First-principles data

r²SCAN with independent particles and G0W0's gap run on tetragonal rutile SnO2, gap: G0W0, wavelength: 193, thickness: 500 finished: polarization-dependent absorption edge shift = 0.65 eV, absorption coefficient at 193 nm = 19.47 per μm, photovoltaic efficiency limit for an absorber thickness of 500 nm = 0.0 %, high-frequency dielectric constant ε_∞ in the independent-particle approximation = 3.63, Abbe number = 38.0; vs observed: electronic permittivity 3.9 (rutile)
r²SCAN with independent particles and HSE06's gap run on CaSn2O3 (space group Pnma) finished: polarization-dependent absorption edge shift = 0.45 eV, high-frequency dielectric constant ε_∞ in the independent-particle approximation = 5.00, photovoltaic efficiency limit for an absorber thickness of 500 nm = 8.4 %, absorption coefficient at 589 nm = 0.00 per μm
r²SCAN+rVV10 with independent particles and r²SCAN+rVV10's gap run on AlGa3Sb4 (space group P-43m), gap: own, wavelength: 589, thickness: 500 finished: polarization-dependent absorption edge shift = 0.00 eV, absorption coefficient at 589 nm = 37.90 per μm, photovoltaic efficiency limit for an absorber thickness of 500 nm = 20.8 %, high-frequency dielectric constant ε_∞ in the independent-particle approximation = 13.88
r²SCAN with independent particles and HSEsol's gap run on GeTe3 (space group P21/c), gap: own, wavelength: 589, thickness: 500 finished: polarization-dependent absorption edge shift = 0.22 eV, absorption coefficient at 589 nm = 40.56 per μm, photovoltaic efficiency limit for an absorber thickness of 500 nm = 18.5 %, high-frequency dielectric constant ε_∞ in the independent-particle approximation = 14.37
r²SCAN+U with independent particles and HSE06's gap run on VO (space group Pmmn), gap: HSE06, wavelength: 589, thickness: 500 finished: polarization-dependent absorption edge shift = 0.18 eV, absorption coefficient at 589 nm = 0.00 per μm, photovoltaic efficiency limit for an absorber thickness of 500 nm = 0.3 %, high-frequency dielectric constant ε_∞ in the independent-particle approximation = 5.25, Abbe number = 20.4
r²SCAN+rVV10 with independent particles and HSE06's gap run on BaTi2O5 (space group C2), gap: HSE06, wavelength: 589, thickness: 500 finished: polarization-dependent absorption edge shift = 0.15 eV, absorption coefficient at 589 nm = 0.00 per μm, photovoltaic efficiency limit for an absorber thickness of 500 nm = 0.0 %, high-frequency dielectric constant ε_∞ in the independent-particle approximation = 4.69, Abbe number = 25.2
r²SCAN with independent particles and G0W0's gap run on brownmillerite In2Ba2O5, gap: G0W0, wavelength: 589, thickness: 500 finished: polarization-dependent absorption edge shift = 0.16 eV, absorption coefficient at 589 nm = 0.00 per μm, photovoltaic efficiency limit for an absorber thickness of 500 nm = 1.4 %, high-frequency dielectric constant ε_∞ in the independent-particle approximation = 3.81
r²SCAN with independent particles and r²SCANh's gap run on Ta6SrO16 (space group Cm), gap: own, wavelength: 589, thickness: 500 finished: polarization-dependent absorption edge shift = 0.13 eV, absorption coefficient at 589 nm = 0.00 per μm, photovoltaic efficiency limit for an absorber thickness of 500 nm = 0.0 %, high-frequency dielectric constant ε_∞ in the independent-particle approximation = 4.57, Abbe number = 25.4
r²SCAN with independent particles and HSE06's gap run on Cs2Te2 (space group Pbam), gap: HSE06, wavelength: 589, thickness: 500 finished: polarization-dependent absorption edge shift = 0.15 eV, absorption coefficient at 589 nm = 0.04 per μm, photovoltaic efficiency limit for an absorber thickness of 500 nm = 13.5 %, high-frequency dielectric constant ε_∞ in the independent-particle approximation = 5.09
r²SCAN+U with independent particles and r²SCAN+U's gap run on WMnMg2O6 (space group R3) finished: polarization-dependent absorption edge shift = 0.00 eV, high-frequency dielectric constant ε_∞ in the independent-particle approximation = 4.86, absorption coefficient at 589 nm = 0.00 per μm
r²SCAN with independent particles and HSE06's gap run on BaY2O4 (space group Pnma), gap: HSE06, wavelength: 589, thickness: 500 finished: polarization-dependent absorption edge shift = 0.17 eV, absorption coefficient at 589 nm = 0.00 per μm, photovoltaic efficiency limit for an absorber thickness of 500 nm = 0.0 %, high-frequency dielectric constant ε_∞ in the independent-particle approximation = 3.78, Abbe number = 42.9
r²SCAN+U with independent particles and r²SCAN+U's gap run on CuCaGe2O6 (space group C2/c) finished: polarization-dependent absorption edge shift = 0.06 eV, high-frequency dielectric constant ε_∞ in the independent-particle approximation = 3.71, absorption coefficient at 589 nm = 0.00 per μm, photovoltaic efficiency limit for an absorber thickness of 30 nm = 1.86 %